complexation of aqueous Zr(OH)4(H2O)2 by C2H6O2 to form Zr(C2H5O2)(OH)3(H2O) plus 2 H2O, ligand, in any protonation state: ethylene glycol by r²SCAN-D4/SMD//B3LYP-D4 with no outer waters (remark: not checked against measurements, and ωB97M-V/SMD's mean absolute error on binding constants is 8.1 log units) → log_10 K (25 °C) 1.3
bare TiN(100), reaction MoO2Cl2 → MoO2Cl* + Cl* at a full inhibitor layer of butylphosphonic acid (bound by BuPO3H2 → PC4H10O3* + ½ H2; 5.6 per nm²), 1.78 nm² cell by optB88-vdW//r²SCAN+rVV10 (remark: not checked against measurements; from a constrained structure, not a true saddle; its electronic state is in doubt) → transition-state level, with the zero of energy at the separated reactants 5.83 eV, activation energy from the adsorbed state 6.40 eV, inhibitor-induced shift in transition-state energy (inhibited minus uninhibited surface, each at its best site) 9.31 eV
rutile TiO2 with 2 Ti replaced by In and 1 by W in a supercell of 8 formula units, Imm2 symmetry, lowest in energy of the configurations tested, relaxed at zero stress by r²SCAN+rVV10 (remark: not checked against measurements) → normalised weight w_O at the valence band edge 0.98, Ti contribution to the conduction band minimum 0.76, W contribution to the conduction band minimum 0.13, O contribution to the conduction band minimum 0.08
gaseous GeEt4 by PBE0-D3(BJ) → electric dipole moment 0.00 D, ε_HOMO -7.40 eV, calculated E_LUMO − E_HOMO 7.16 eV, zero point energy 687.2 kJ/mol, S°(298 K) 489 J/(mol K), wavenumber of the strongest IR-active mode in the harmonic approximation 3035 1/cm
a-InGaZnO (In:Ga:Zn = 1:1:4), 11 O atoms (those within 4 Å of the defect) at an O vacancy (charge +2; the missing O was bonded to 1 In, 1 Ga and 1 Zn; nearest metals In at 2.3 Å, Zn at 2.5 Å, Ga at 2.7 Å, In at 3.4 Å and In at 3.5 Å) by r²SCAN (remark: not checked against measurements; a learned potential made the glass; without the cell's charged background, about 0.2 eV higher per unit of positive charge) → average initial-state O 1s BE shift vs. the same atoms in the defect-free cell 0.20 eV
α-cristobalite SiO2(101) surface with 4.9 single silanols/nm², etch step (*O)3SiF + H2(g) → (*O)2SiHF + *OH (H2 breaking the Si-O back bond), 1.63 nm² surface cell by rev-vdW-DF2//r²SCAN+rVV10 (remark: r2SCAN+rVV10 missed its lab check on barriers) → activation barrier relative to the adsorbed reactants 2.45 eV, transition-state energy minus the sum of the isolated reactant energies 2.38 eV, Ea,rev 0.95 eV
Si2N• dangling-bond center near the nitrided SiO2/Si(110) interface, 0.3 Å into the amorphous SiO2 from interface 2, total charge +1, reaction: among the atoms of N-H + H on an anion, a step that breaks Si-Si, Si-H, Si-H and N-H and forms Si-N, Si-Si and H-H by r²SCAN + harmonic transition-state theory (remark: one path at one site in one model; a more direct path may be much lower; more than one step, with one saddle converged; a lower spin state wasn't relaxed; only H's modes are counted, with one too many at the saddle; no tunnelling; not checked against measurements) → factor by which the forward reaction is faster with hydrogen than with deuterium at 125 °C 0.9, factor by which the forward reaction is faster with hydrogen than with deuterium at 400 °C 1.0, reverse H/D kinetic isotope effect at 125 °C 0.6, reverse H/D kinetic isotope effect at 400 °C 0.9
Cl occupying the oxygen site in underdense a-InGaZnO4 (ρ = 4.75 g cm⁻³), O site originally coordinated by three Zn (1.95, 2.00, 2.05 Å) and one In (2.06 Å), EF at the CBM, referenced to ½Cl2 and ½O2 by r²SCAN (remark: a learned potential made the glass; not checked against measurements; one site in one model; in a larger cell the conduction band may take its electrons; includes a lasting rearrangement of the glass) → E_form, charge state -1 1.73 eV
vapor-phase elimination of atomic Cl from Si(SiH3)Cl2 to give Si(SiH3)Cl by PBE0-D3(BJ)//ωB97X-D3(BJ) (remark: not checked against measurements) → energy required to break the bond at T = 0 K 3.73 eV
free-standing (100) slab of tetragonal (P42/nmc) ZrO2 with 8 cation layers, indexed with a = 3.6 Å, b = 3.6 Å, c = 5.2 Å, (1×2) surface cell, unpassivated by r²SCAN+rVV10 (remark: not checked against measurements) → parent bulk phase energy with the monoclinic (P21/c) bulk set to zero 60.9 meV per cation
a-InGaZnO (In:Ga:Zn = 10:1:1), O atom (bonded to 4 In; 3.42 Å from the defect) at an O vacancy holding two H (charge 0; as two H on metals; the missing O was bonded to 3 In and 1 Zn; nearest metals In at 2.1 Å, In at 2.2 Å, Zn at 2.3 Å, In at 3.1 Å and In at 3.2 Å) by HSE06 on r²SCAN geometries (remark: such values missed their lab check; a learned potential made the glass) → electric quadrupole coupling constant C_Q of the O-17 nucleus -2.27 MHz
chlorinated monoclinic HfO2(-111), with 9.2 Cl per nm², reaction Hf(NH3)* + NH3(g) → Hf(NH3)2* at a top Hf atom (originally bonded to 4 O and 3 Cl), 1.31 nm² cell by ωB97M-V//r²SCAN+rVV10 (remark: not checked against measurements; includes the strain of a crowded layer; may include a rearrangement of the surface) → reaction energy ΔE for taking up the ligand -0.93 eV
CsCl-type RuAl bicrystal with Ta-for-Ru substitution at its Σ5 (310)[001] symmetric tilt boundary, GB solute coverage = 1.18 atoms nm⁻² by r²SCAN + Landauer transport (remark: this method missed its lab check on pure metals' clean boundaries; may not be converged) → ΔγGB (specific resistance change from the clean GB) 0.090 fΩ m², RA 2.48 fΩ m², R̄ 76.4 %, specific Landauer conductance (per unit area) 0.3080 ×10¹⁵ S/m²
the gas-phase dissociation Zr(iPr)(OMe)3 → Zr(OMe)3 + iPr by PBE0-D3(BJ)//ωB97X-D3(BJ) (remark: not checked against measurements) → energy required to break the bond at T = 0 K 2.53 eV
a-InGaZnO (In:Ga:Zn = 2:1:1), O atom (bonded to 1 In and 2 Ga; 3.60 Å from the defect) at interstitial H (charge +1; as a hydroxyl; nearest metals Ga at 2.5 Å, In at 2.7 Å, In at 3.0 Å, In at 3.3 Å and Zn at 3.5 Å) by LAK on r²SCAN geometries (remark: such values missed their lab check; a learned potential made the glass) → electric quadrupole coupling constant C_Q of the O-17 nucleus 4.69 MHz
gas-phase dissociative electron attachment e⁻ + GaCl(OiPr) → GaCl + OiPr⁻ by ωB97M-V//ωB97X-D3(BJ) (remark: not checked against measurements) → 0 K thermochemical threshold energy -0.28 eV
4H-SiC (P6_3mc), F–P complex (FC–PC), 4H polytype, charge +2, on the C site with 4 Si at 1.89 Å, atom: F with 2 Si at 1.80 to 1.82 Å, part of the defect by r²SCAN → ground-state partial charge on fluorine from Bader analysis -0.98 e
bimolecular gas-phase exchange RhCl3 + Al(C2H5)3 → Rh(C2H5)Cl2 + Al(C2H5)2Cl by transition-state theory with Eckart tunneling on ωB97M-V//ωB97X-D3(BJ) (remark: not checked against measurements; in ωB97M-V at 300 °C it's limited by collisions, so only an upper bound; a ground state's spin is unsure; overstated, as the saddle lies below the reactants; the pair may be trapped as a complex) → log10(k∞/k_coll) at 100 °C 0.0, log10(k∞/k_coll) at 200 °C 0.0, log10(k∞/k_coll) at 300 °C 0.0, log10(k∞/k_coll) at 400 °C 0.0
amorphous Si3N4 with 4.3 NH2 and 4.3 NH per nm², reaction [C8H17O3P]H* + MoCl5 → [C8H17O3P]MoCl4* + HCl at a full inhibitor layer of octylphosphonic acid (bound by OctPO3H2 + NH2* → PC8H18O3* + NH3; 4.3 per nm²), 1.16 nm² cell by HSE06-D3(BJ)//r²SCAN+rVV10 (remark: not checked against measurements; a chelated product may be lower; its edge-sharing tetrahedra may be unusually reactive; one patch of a glass that a learned potential made; the slab has a lower form) → reaction energy to the fully separated products, referenced to the separated reactants 1.86 eV
atom of ruthenium replacing aluminum at the coincidence interface joining the (110) face of RuAl to the (0001) face of titanium, antisite coverage of one per 1.26 nm², surface unit cells matched 10:18, relative rotation 5.3°, -2.2% and -4.2% strain on Ti by r²SCAN (remark: this method missed its lab check; an idealized interface, with no sites tried inside the Ti; a lower structure may exist; a lower, rearranged form isn't counted; the conductor would break within itself first) → Rice–Wang strengthening energy per antisite atom on the RuAl fracture surface (positive if strengthening, negative if embrittling) 0.37 eV, change in work of separation normalised per unit area, antisite on the RuAl fracture surface 0.05 J m-2
SnF4(001), reaction Sn* + 4 F* + 2 SiCl4(g) → Sn vacancy + SnF2Cl2(g) + 2 SiFCl3(g) at a top Sn atom (originally bonded to 6 F), 1.65 nm² cell by RPBE//r²SCAN+rVV10 (remark: r2SCAN+rVV10 missed its lab check on which materials etch) → total reaction energy per atom removed -0.20 eV
clean copper (100) versus OH-terminated amorphous SiO2 (4.1 OH/nm²), initial uptake of MoOCl4 with no inhibitor, under 10 Pa of precursor by transition-state theory on r²SCAN+rVV10 (no better than guessing on published processes) (remark: this method missed its lab check on sticking probabilities; first steps on ideal surfaces, not a film's selectivity; one patch of a glass that a learned potential made; the slab has a lower form; this approach missed its lab check on selectivity; uptake on Cu(100) may be too high) → log10 of the relative uptake rate on Cu(100) versus SiO2 at 250 °C 1.2, log10 of the relative uptake rate on Cu(100) versus SiO2 at 400 °C 1.8, log10 of the relative uptake rate on Cu(100) versus SiO2 at 550 °C 2.3
polar orthorhombic (Pca21) Hf0.5Zr0.5O2 with Gd on 3.12% of the cation sites, Ga on 3.12% of the cation sites and compensating vacancies on 1.56% of the O sites, stress-free, one quasi-random Hf15Zr15GdGaO63 cell, single domain, axis 1 the long one and 3 along the polarization as counted from fluorite by HSE06 (remark: not checked against measurements) → piezoelectric constant e33 -1.09 C/m², piezoelectric constant e31 -1.64 C/m², piezoelectric constant e32 -1.38 C/m², piezoelectric constant e15 -0.22 C/m², piezoelectric constant e24 0.64 C/m²
Rh_2 cluster on uncovered β-Mo2N(001), most favorable adsorption geometry found, cluster unreacted with the surface by RPBE (remark: the same calculation in r2SCAN+rVV10 missed its lab check; rests on an intact structure that is metastable against reacting with the surface) → energy gain per atom on clustering of isolated adatoms (positive if clustering is favorable) -0.40 eV, E_detach (one atom to an isolated adatom) -0.80 eV, formation energy per metal atom (reference: bulk metal) 0.79 eV, binding energy per atom relative to free atoms (positive = bound) 4.19 eV
hydroxylated α-Al2O3 substrate, (0001) face, bridging OH site density 15.3 nm⁻², reaction O-MoF5* + H2O → O-MoF4(OH)* + HF (co-reactant's ligand exchange; following O-H* + MoF6 → O-MoF5* + HF; the grafted Mo is bonded to one O of the surface), 1.37 nm² surface cell by transition-state theory on RPBE//r²SCAN+rVV10 (remark: r2SCAN+rVV10 missed its lab check on barriers; the saddle may be that of another motion) → decadic logarithm of the rate per available site in 1/s, from the gas phase over the barrier, at 1 Torr and 100 °C -13.5, decadic logarithm of the rate per available site in 1/s, from the gas phase over the barrier, at 1 Torr and 200 °C -10.8, decadic logarithm of the rate per available site in 1/s, from the gas phase over the barrier, at 1 Torr and 300 °C -9.0, decadic logarithm of the rate per available site in 1/s, from the gas phase over the barrier, at 1 Torr and 400 °C -7.7, common logarithm of the rate constant in s⁻¹ for the adsorbed reactant to cross the barrier at 100 °C -6.3, common logarithm of the rate constant in s⁻¹ for the adsorbed reactant to cross the barrier at 200 °C -3.0
thermal ALD of PtSi on Si-terminated PtSi(011) (axes b < a < c) from Pt(CH3)3Cp, then SiH3CH3, doses: 10 Pa for 2 s then 100 Pa for 10 s, with 5 s purges by a mean-field microkinetic model on r²SCAN+rVV10//rev-vdW-DF2 (worse than guessing on published processes) (remark: this model missed its lab check; the model has no sink for the precursor's carbon, so any that stays limits growth; saturation is unsure, as dense layers rebuild the surface; no growth of PtSi, with solid C favoured; that may be false, as this functional puts deposition too far uphill; not yet steady) → net growth per cycle of platinum at a deposition temperature of 400 °C 0.010 atoms/nm², net growth per cycle of silicon at a deposition temperature of 400 °C 0.010 atoms/nm²
Ge(100)(2×1)-Cl, one Cl atop each dimer atom, etch step (*Ge)2GeCl2 + Cl2(g) → (*Ge)GeCl3 + *GeCl (Cl2 breaking the Ge-Ge back bond; once the site has reacted with 1 Cl2), 1.28 nm² surface cell by r²SCAN+rVV10 (remark: this method missed its lab check on barriers; a lower path may exist; includes the strain of a crowded layer) → activation barrier relative to the adsorbed state 0.41 eV, relative energy of the transition state, with the separated reactants as zero 0.19 eV, reverse reaction barrier 2.44 eV, Ea,overall (largest rise from any state to a later one) 0.41 eV
gas-phase dissociation TaO(OMe) → Ta(OMe) + O by r²SCAN-D4//ωB97X-D3(BJ) (remark: not checked against measurements) → energy required to break the bond at T = 0 K 8.50 eV
adsorbed N(CH3)3 on the Al-terminated γ-TiAl(110) surface by r²SCAN+rVV10//rev-vdW-DF2 (remark: the same calculation in rev-vdW-DF2 missed its lab check on binding energies; the slab's lower magnetic state isn't used) → harmonic-oscillator adsorption free energy at 10 Pa, 200 °C 0.13 eV, harmonic-oscillator adsorption free energy at 10 Pa, 300 °C 0.38 eV, harmonic-oscillator adsorption free energy at 10 Pa, 400 °C 0.62 eV
the gas-phase dissociation GeMe(OH)3 → Ge(OH)3 + CH3 by r²SCAN-D4//ωB97X-D3(BJ) (remark: not checked against measurements) → energy required to break the bond at T = 0 K 3.17 eV
gas-phase electron-impact dissociative ionization e + C2HCl3 → CHClCCl⁺ + Cl + 2e, parent molecule: trichloroethylene by r²SCAN-D4//ωB97X-D3(BJ) → 0 K thermochemical threshold energy 12.40 eV
amorphous In-Ga-Zn oxide (In:Ga:Zn = 4:2:3), O atom (neighbours Ga at 1.90 Å (which has 4 O), Ga at 1.99 Å (4 O), In at 2.19 Å (5 O), In at 2.54 Å (5 O); 2.11 Å from the defect) at an O vacancy (charge +2; the missing O was bonded to 3 In; nearest metals In at 2.3 Å, In at 2.4 Å, In at 2.7 Å, Ga at 3.0 Å and Zn at 3.1 Å), 1 eV broadening, energy scale calibrated to ZnO's measured peak by LAK with a full core hole on r²SCAN geometries (remark: such values missed their lab check; a learned potential made the glass; includes a lasting rearrangement of the glass) → O K-edge absorption onset at a cross section of 0.25 Mb 531.80 eV, absorption-weighted mean photon energy ⟨E⟩ at the O K edge from 528 to 548 eV 538.60 eV, O K-edge NEXAFS peak position (1st of 4) 533.2 eV, O K-edge NEXAFS peak energy (2nd peak out of 4) 535.4 eV, hν at O K-edge XAS peak 3 of 4 538.2 eV, O K-edge XANES peak energy (peak 4 of 4) 546.3 eV